Computed values

[r²SCAN] Fe₂Ge (110) surface (space group I4/mmm), t_film = 10.8 Å: magnetization M = 1.7 μB/atom